amorphous InGaZnO4 (cooled at 270 K/ps), O atom (bonded to 2 Ga and 2 Zn; 2.94 Å from the defect) at interstitial H (charge -1; as a hydroxyl; nearest metals Ga at 2.3 Å, Ga at 2.3 Å, Zn at 2.4 Å, Zn at 2.5 Å and In at 3.2 Å) by HSE06 on r2SCAN geometries (remark: such values missed their lab check; a learned potential made the glass; metals trap two of the electrons, and in HSE06 such forms are almost never as stable as charge +1; includes a lasting rearrangement of the glass) -> quadrupole coupling C_Q of ¹⁷O -3.67 MHz
α-cristobalite SiO2(101) slab with single (Q3) silanols at a coverage of 4.9 nm⁻², N atom (in C6H19GaN3; bonded to 2 C and Ga; accepting an H bond from O) of reacted Ga(NMe2)3 (turned into C6H19GaN3 (with H from the slab, on O)), coverage 0.61 × 10¹⁴ cm⁻² by PBEsol ΔSCF on r2SCAN+rVV10 geometries (remark: not checked against measurements; other products may be lower) -> core-level N 1s binding-energy shift (relative to N bonded to 2 C and Ga in gaseous Ga(NMe2)3) 0.81 eV